First-principles data

adsorbed Co monomer on two Co monolayers grown pseudomorphically on Cu(100) / RPBE (remark: not checked against measurements; the added element's arrangement is assumed) / hopping diffusion barrier in the easiest direction: 0.714 eV / barrier for exchange with a surface atom: 0.795 eV
Cu adatom on pseudomorphic 2 ML Au/Ru(0001) / RPBE (remark: not checked against measurements; the added element's arrangement is assumed) / hopping diffusion barrier in the easiest direction: 0.190 eV